Calculated properties

| crystal | symmetry | case | experimental value | method | remark | result |
|---|---|---|---|---|---|---|
| (110) In<sub>2</sub>NiCo surface | No. 123 | 4.3 Å thick layer | - | DFT (LDA) | - | density of states within about 0.2 eV of the Fermi level 1.220 states/eV per atom; spin polarisation near the Fermi level -34.58 %; largest spin moment on one atom 0.804 μB |
| (100) rutile-type ruthenium oxide surface | - | 8.9 Å thick layer | RuO2 (tetragonal, P42/mnm): work function = 5.2 eV | DFT-PBEsol | - | work function 5.7 eV |
| NiZn | - | (110) film, about 8 Å thick, with Hg for the outermost Zn | - | DFT-PBE | - | mean distance to the nearest neighbour 2.513 Å; height between the outermost atoms 7.026 Å; distance from a replaced site to the nearest atom of the rest of the film 2.650 Å |
| Ti2GeSi3 | C2 | (100) surface, 4.2 Å film | - | DFT-PBE | - | surface energy 1.5 J/m² |
| (100) La<sub>4</sub>N<sub>2</sub>S<sub>3</sub> surface | No. 58 | 10.2 Å thick layer | - | r2SCAN+D3(BJ) | - | surface energy 1.2 J/m² |
| Ag | Fm-3m | (111) surface, 4.7 Å film | Ag (Fm-3m): mean surface energy = 1.14 J/m² (crystal-vapor) | CHGNet 0.3.0 (machine-learned potential) | - | surface energy 0.5 J/m² |
| (11-20) In<sub>4</sub>NP<sub>2</sub>As surface | No. 160 | 4.0 Å thick layer | - | DFT-PBEsol | - | surface energy 0.4 J/m² |
| Ag<sub>3</sub>Ni<sub>2</sub> | - | slab cut parallel to the (100) plane, slab thickness of about 8 Å | - | DFT-PBEsol | - | largest spin moment on one atom 0.320 μB |
| AgCuAl2 | P4mm | (110) surface, 6.0 Å film | - | DFT (LDA) | - | density of states within about 0.2 eV of the Fermi level 0.389 states/eV per atom |
| InB2N3 | R-3c | sheet, 1 layer | - | rev-vdW-DF2 | - | formation energy -0.5 eV per atom |
| Sn<sub>2</sub>S<sub>3</sub>Se | No. 156 | Ga<sub>Sn</sub> defect (next to 6 S), doped at 1 in 8, biaxially strained by +1% in the (0001) plane | - | SCAN | - | calculated widest gap near the Fermi level 0.647 eV; calculated gap between filled and empty levels 0.000 eV |
| GeScSbS<sub>4</sub> | No. 22 | - | - | HSEsol | - | calculated band gap 0.3 eV |
| MgZnLa4O8 | Cmmm | - | - | revTPSS | doubtful: it includes the strain energy of another functional's geometry | formation energy -3.0 eV per atom |
| (0001) alpha-gallia surface | - | 6.7 Å thick layer | - | DFT-PBEsol | - | ionization potential 7.2 eV |
| BaPbS2 | P21/c | - | - | PET-OMat-S (machine-learned potential) | - | bulk modulus 28 GPa |
| GeSb<sub>4</sub>Te<sub>4</sub> | No. 164 | Bi<sub>Sb</sub> defect (6-fold site), 1/16 substitution | - | DFT-HSE06 | - | calculated gap between filled and empty levels 0.086 eV |